Computed values

HSE run on cubic Mg₃CdTe₄ [P4̄3m, cubic], arsenic dopant on a cadmium site (AsCd), chemically ordered alloy finished: zero phonon line (hole capture at charge 0) = 1.61 eV, relaxation energy (hole capture at charge 0) = 0.91 eV, mean phonon energy (hole capture at charge 0) = 17 meV, lower bound on the Huang Rhys factor (hole capture at charge 0) = 53.4, classical barrier to nonradiative capture (hole capture at charge 0) = 0.14 eV, emission peak if radiative (hole capture at charge 0) = 0.70 eV
HSE run on monoclinic YAl₃N₄ [Cm, monoclinic], cadmium dopant on an yttrium site (CdY), chemically ordered alloy (remark: not checked against measurements) finished: zero phonon line (electron capture at charge 0) = 2.75 eV, relaxation energy (electron capture at charge 0) = 0.60 eV, mean phonon energy (electron capture at charge 0) = 69 meV, lower bound on the Huang Rhys factor (electron capture at charge 0) = 8.7, classical barrier to nonradiative capture (electron capture at charge 0) = 1.92 eV, emission peak if radiative (electron capture at charge 0) = 2.15 eV
HSE run on tetragonal MgZnSe₂ [P4̄m2, tetragonal], interstitial palladium atom (Pdᵢ), chemically ordered alloy (remark: a lower state may be missing; this method missed its lab check on levels) finished: zero phonon line (electron capture at charge +1) = 2.14 eV, relaxation energy (electron capture at charge +1) = 0.89 eV, emission peak if radiative (electron capture at charge +1) = 1.25 eV, emission width at 300 K (electron capture at charge +1) = 0.51 eV
DD-RSH-CAM run on alpha-As₂Te₃ [C2/m, monoclinic], niobium dopant on an arsenic site (NbAs), 4i site, CN = 6 (Te), mean d = 2.87 Å (remark: a charge may not be stable; this method missed its lab check on levels) finished: zero phonon line (electron capture at charge +2) = 0.41 eV, relaxation energy (electron capture at charge +2) = 0.20 eV, classical barrier to nonradiative capture (electron capture at charge +2) = 0.05 eV
r2SCAN+rVV10 with HSE06 band edges + a polaron self-interaction correction run on Al4Sb3As [P-43m], Hf on Al's site, an ordered alloy (remark: this method missed its lab check on levels) finished: zero phonon line (hole capture at charge 0) = 1.14 eV, relaxation energy (hole capture at charge 0) = 0.08 eV, emission width at 300 K (hole capture at charge 0) = 0.15 eV
HSE run on Al₃InAs₄ [P-43m, no. 215], substitutional Bi impurity at the Al site, ordered phase of the alloy finished: zero phonon line (electron capture at charge +1) = 1.22 eV, relaxation energy (electron capture at charge +1) = 0.15 eV, mean phonon energy (electron capture at charge +1) = 32 meV, lower bound on the Huang Rhys factor (electron capture at charge +1) = 4.6, classical barrier to nonradiative capture (electron capture at charge +1) = 1.97 eV, emission peak if radiative (electron capture at charge +1) = 1.07 eV
r2SCAN with HSE06 band edges run on BN [F-43m], interstitial Mn (remark: a lower state may be missing; an unsure finite-size correction) finished: zero phonon line (electron capture at charge +2) = 4.71 eV, relaxation energy (electron capture at charge +2) = 0.76 eV, mean phonon energy (electron capture at charge +2) = 99 meV, classical barrier to nonradiative capture (electron capture at charge +2) = 5.08 eV, emission width at 300 K (electron capture at charge +2) = 0.66 eV
HSE run on YAG (Y₃Al₅O₁₂) [Ia3̄d, cubic], interstitial nickel atom (Niᵢ) (remark: a lower state may be missing; this method missed its lab check on levels) finished: zero phonon line (hole capture at charge +1) = 3.20 eV, relaxation energy (hole capture at charge +1) = 1.91 eV, mean phonon energy (hole capture at charge +1) = 50 meV, classical barrier to nonradiative capture (hole capture at charge +1) = 0.22 eV, emission peak if radiative (hole capture at charge +1) = 1.29 eV, emission width at 300 K (hole capture at charge +1) = 0.84 eV
HSE run on cubic MgZn₇Se₈ [F4̄3m, cubic], ruthenium dopant on a zinc site (RuZn), ordered alloy, Wyckoff position 4b, coordinated by 4 Se at an average distance of 2.47 Å finished: zero phonon line (hole capture at charge -1) = 1.88 eV, relaxation energy (hole capture at charge -1) = 0.18 eV, mean phonon energy (hole capture at charge -1) = 25 meV, lower bound on the Huang Rhys factor (hole capture at charge -1) = 7.4, classical barrier to nonradiative capture (hole capture at charge -1) = 3.99 eV, emission peak if radiative (hole capture at charge -1) = 1.70 eV
DD-RSH-CAM run on orthorhombic MgZnO₂ [Pmc2₁, orthorhombic], iridium dopant on a magnesium site (IrMg), chemically ordered alloy finished: zero phonon line (electron capture at charge +2) = 3.01 eV, relaxation energy (electron capture at charge +2) = 1.24 eV, mean phonon energy (electron capture at charge +2) = 83 meV, lower bound on the Huang Rhys factor (electron capture at charge +2) = 14.9, classical barrier to nonradiative capture (electron capture at charge +2) = 0.64 eV, emission peak if radiative (electron capture at charge +2) = 1.78 eV
r2SCAN with HSE06 band edges run on cubic Zn₄SeS₃ [P4̄3m, cubic], interstitial platinum atom (Ptᵢ), chemically ordered alloy (remark: a lower state may be missing) finished: zero phonon line (electron capture at charge +1) = 2.24 eV, relaxation energy (electron capture at charge +1) = 0.29 eV, mean phonon energy (electron capture at charge +1) = 33 meV, lower bound on the Huang Rhys factor (electron capture at charge +1) = 8.7, classical barrier to nonradiative capture (electron capture at charge +1) = 3.28 eV, emission width at 300 K (electron capture at charge +1) = 0.31 eV
DD-RSH-CAM run on orthorhombic GeAsSe [Pnna, orthorhombic], boron dopant on a selenium site (BSe) (remark: a charge may not be stable) finished: zero phonon line (hole capture at charge 0) = 1.25 eV, relaxation energy (hole capture at charge 0) = 1.00 eV, classical barrier to nonradiative capture (hole capture at charge 0) = 0.02 eV
DD-RSH-CAM run on MgZn3Se4 [P-43m], Ta on Zn's site, an ordered alloy finished: zero phonon line (electron capture at charge +2) = 2.06 eV, relaxation energy (electron capture at charge +2) = 0.37 eV, mean phonon energy (electron capture at charge +2) = 29 meV, lower bound on the Huang Rhys factor (electron capture at charge +2) = 12.9, classical barrier to nonradiative capture (electron capture at charge +2) = 1.92 eV, emission peak if radiative (electron capture at charge +2) = 1.69 eV
HSE run on ZrSiO4 [I41/amd], W on Zr's site finished: zero phonon line (electron capture at charge +2) = 3.92 eV, relaxation energy (electron capture at charge +2) = 0.91 eV, mean phonon energy (electron capture at charge +2) = 103 meV, lower bound on the Huang Rhys factor (electron capture at charge +2) = 8.8, classical barrier to nonradiative capture (electron capture at charge +2) = 2.48 eV, emission peak if radiative (electron capture at charge +2) = 3.01 eV
r2SCAN with HSE06 band edges run on cubic Al₈SbAs₇ [F4̄3m, cubic], interstitial palladium atom (Pdᵢ), chemically ordered alloy (remark: a lower state may be missing) finished: zero phonon line (electron capture at charge +1) = 1.35 eV, relaxation energy (electron capture at charge +1) = 0.17 eV, emission width at 300 K (electron capture at charge +1) = 0.24 eV
r2SCAN with HSE06 band edges run on luzonite Ga3AlAs4 [P-43m], interstitial H, an ordered alloy (remark: a lower state may be missing) finished: zero phonon line (electron capture at charge 0) = 1.30 eV, relaxation energy (electron capture at charge 0) = 0.43 eV, mean phonon energy (electron capture at charge 0) = 26 meV, lower bound on the Huang Rhys factor (electron capture at charge 0) = 16.5, classical barrier to nonradiative capture (electron capture at charge 0) = 0.43 eV, emission width at 300 K (electron capture at charge 0) = 0.37 eV
DD-RSH-CAM run on cubic Ga₃AlP₄ [P4̄3m, cubic], interstitial platinum atom (Ptᵢ), chemically ordered alloy (remark: a lower state may be missing; this method missed its lab check on levels) finished: zero phonon line (electron capture at charge +1) = 1.86 eV, relaxation energy (electron capture at charge +1) = 0.30 eV, mean phonon energy (electron capture at charge +1) = 27 meV, lower bound on the Huang Rhys factor (electron capture at charge +1) = 11.2, classical barrier to nonradiative capture (electron capture at charge +1) = 2.01 eV, emission peak if radiative (electron capture at charge +1) = 1.56 eV
HSE run on rutile GeO₂, palladium dopant on a germanium site (PdGe) finished: zero phonon line (hole capture at charge -1) = 2.90 eV, relaxation energy (hole capture at charge -1) = 1.00 eV, mean phonon energy (hole capture at charge -1) = 85 meV, lower bound on the Huang Rhys factor (hole capture at charge -1) = 11.8, classical barrier to nonradiative capture (hole capture at charge -1) = 0.90 eV, emission peak if radiative (hole capture at charge -1) = 1.90 eV
HSE run on monoclinic ScAl₇N₈ [Cm, monoclinic], cerium dopant on an aluminum site (CeAl), atomically ordered alloy, substitution at the 2a Wyckoff site, 4 neighbouring N atoms, average site–N distance 1.91 Å (remark: not checked against measurements) finished: zero phonon line (electron capture at charge +1) = 2.85 eV, relaxation energy (electron capture at charge +1) = 0.70 eV, mean phonon energy (electron capture at charge +1) = 81 meV, lower bound on the Huang Rhys factor (electron capture at charge +1) = 8.7, classical barrier to nonradiative capture (electron capture at charge +1) = 1.64 eV, emission peak if radiative (electron capture at charge +1) = 2.15 eV
r2SCAN+rVV10 with HSE06 band edges run on monoclinic As₂Se₃ [P2₁/c, monoclinic], interstitial argon atom (Arᵢ) (remark: the carriers may be the host's own; a lower state may be missing) finished: zero phonon line (hole capture at charge -2) = 1.34 eV, relaxation energy (hole capture at charge -2) = 0.41 eV, mean phonon energy (hole capture at charge -2) = 11 meV, lower bound on the Huang Rhys factor (hole capture at charge -2) = 38.8, classical barrier to nonradiative capture (hole capture at charge -2) = 0.54 eV, emission width at 300 K (hole capture at charge -2) = 0.34 eV
r2SCAN with HSE06 band edges run on orthorhombic Ta₃N₅, interstitial gold atom (Auᵢ) (remark: a lower state may be missing) finished: zero phonon line (electron capture at charge +3) = 1.44 eV, relaxation energy (electron capture at charge +3) = 0.72 eV, mean phonon energy (electron capture at charge +3) = 52 meV, lower bound on the Huang Rhys factor (electron capture at charge +3) = 14.0, classical barrier to nonradiative capture (electron capture at charge +3) = 0.18 eV, emission width at 300 K (electron capture at charge +3) = 0.52 eV
HSE run on InAl7N8 [Cm], Ba on In's site, an ordered alloy (remark: not checked against measurements) finished: zero phonon line (electron capture at charge 0) = 2.79 eV, relaxation energy (electron capture at charge 0) = 0.80 eV, mean phonon energy (electron capture at charge 0) = 65 meV, lower bound on the Huang Rhys factor (electron capture at charge 0) = 12.2, classical barrier to nonradiative capture (electron capture at charge 0) = 1.24 eV, emission peak if radiative (electron capture at charge 0) = 1.99 eV
HSE run on trigonal YOF, gold dopant on an yttrium site (AuY) (remark: a charge may not be stable) finished: zero phonon line (electron capture at charge -1) = 3.53 eV, relaxation energy (electron capture at charge -1) = 1.76 eV, mean phonon energy (electron capture at charge -1) = 56 meV, lower bound on the Huang Rhys factor (electron capture at charge -1) = 31.6, classical barrier to nonradiative capture (electron capture at charge -1) = 0.44 eV, emission peak if radiative (electron capture at charge -1) = 1.76 eV
HSE run on tetragonal InAlP₂ [P4̄m2, tetragonal], nickel dopant on an aluminum site (NiAl) (remark: this method missed its lab check on levels) finished: zero phonon line (hole capture at charge -2) = 1.77 eV, relaxation energy (hole capture at charge -2) = 0.18 eV, mean phonon energy (hole capture at charge -2) = 28 meV, lower bound on the Huang Rhys factor (hole capture at charge -2) = 6.4, classical barrier to nonradiative capture (hole capture at charge -2) = 3.49 eV, emission peak if radiative (hole capture at charge -2) = 1.59 eV